Formula & System & Method & Remark & Result \\
\hline
unpassivated a-HfO$_2$ slab without adsorbates & reaction Hf(OtBu)4 → Hf(OtBu)3* + OtBu* (Hf(OtBu)4 = tetrakis(tert-butoxo)hafnium), A = 1.19 nm² per cell & r²SCAN+rVV10 & this method missed its lab check on barriers; crowded by its periodic images; one patch of a glass that a learned potential made & transition-state energy relative to the adsorbed state 0.47 eV; transition-state energy relative to the separated reactants -3.25 eV \\
pristine TiN(100) & reaction MoO2(acac)2 → C10H13MoO6* + H* (by C-H scission, on the surface's metal atoms; MoO2(acac)2 = bis(acetylacetonato)dioxomolybdenum), A = 1.78 nm² per cell & RPBE//r²SCAN+rVV10 & r2SCAN+rVV10 missed its lab check on barriers; crowded by its periodic images; the adsorbed molecule has a nearly broken bond & transition-state energy relative to the adsorbed state 1.56 eV \\
amorphous SiO$_2$ film surface with an areal OH density of 4.1/nm² & reaction O-[C3H9Si]* + Ni(dmap)2 → O-Ni(dmap)* + [C3H9Si]dmap (Ni(dmap)2 = bis(1-dimethylamino-2-propoxo)nickel) at a full inhibitor layer of (dimethylamino)trimethylsilane (bound by SiMe3(NMe2) + H* → SiC3H9* + C2H7N; 2.8 per nm²), A = 1.45 nm² per cell & optB88-vdW//r²SCAN+rVV10 & not checked against measurements; a higher saddle may lie on the way; crowded by its periodic images; one patch of a glass that a learned potential made; the slab has a lower form & transition-state energy relative to the adsorbed state 2.72 eV \\
amorphous Si3N4 with 4.3 NH2 and 4.3 NH per nm², carrying the product of N-H* + Ru(cymene)(chd) → N-Ru(cymene)(chd·H)* & reaction Ru(cymene)(chd·H)* + H2 → Ru(chd·H)(H2)* + cymene (with the co-reactant's H-H bond parted), 1.16 nm² cell & r²SCAN+rVV10 & not checked against measurements; a lower path may exist; crowded by its periodic images; its edge-sharing tetrahedra may be unusually reactive; one patch of a glass that a learned potential made; the reference surface relaxed to a lower form; the saddle covers only part of the step; the slab has a lower form; the surface rearranged as it relaxed & transition-state energy relative to the adsorbed state 0.80 eV; transition-state energy relative to the separated reactants 0.69 eV \\